Simulation summary

Compound & Symmetry & Functional & Result \\
\hline
Li$_{2}$CrSb & I4/mmm, no. 139 & DFT (PBE) & enthalpy of formation -0.08 eV atom⁻¹ \\
CeMn3Cr4O12 & Im-3 & r²SCAN+U & enthalpy of formation -2.48 eV atom⁻¹ \\
TmMgPt$_{2}$ & Fm-3m, no. 225 & DFT (PBE) & volume per atom 18.5 Å³ per atom \\
Li2Al2SeS3 & Pc & an optimally tuned hybrid (PBE-based, with a spin-orbit correction) & min. direct gap minus E$_{g}$ (optimally tuned hybrid DFT) 0.06 eV \\
BaCaAl & P63/mmc & DFT (r2SCAN) & volume per atom 35.7 Å³ per atom \\
BaCuO2 & Cmcm & r²SCAN+rVV10 & decomposition energy (negative if stable) 17 meV atom⁻¹ \\
ZrNbSi & I4/mmm, no. 139 & DFT (PBE) & enthalpy of formation -0.76 eV atom⁻¹ \\
Ca3Sc2Si3O12 & Ia-3d & DFT (r2SCAN) & calculated smallest direct band-gap energy E$_{g}$,dir 4.77 eV \\
Nb$_{2}$MoB$_{8}$ & C2/m, no. 12 & DFT (PBE) & elastic shear modulus 228 GPa; modulus of elasticity in tension 531 GPa \\
CrHfN$_{2}$ & I4$_{1}$/amd, no. 141 & DFT (r2SCAN) & volume per atom 10.6 Å³ per atom \\
NaLiTe & P-62m, no. 189 & DFT (PBE) & calculated smallest direct band-gap energy E$_{g}$,dir 2.16 eV \\
ThMgAl & I4/mmm, no. 139 & DFT (r2SCAN) & enthalpy of formation -0.23 eV atom⁻¹ \\